Calculated properties

We ran GGA-PBEsol on neutral V(Ti) (site 3 of 3) in C1 N4 Nb2 Ti3 (I4mm) (50-atom host supercell, chemical potentials taken from the elemental phases) (remark: doubtful) and found that its defect formation enthalpy ΔHf is 3.17 eV.
We ran r²SCAN on Re substituting for Ga (site 2 of 2) in monoclinic Ga2S3 (Cc) (1 in 12) (remark: doubtful) and found that its average nearest-neighbor distance at the 4-coordinate dopant site is 2.256 Å.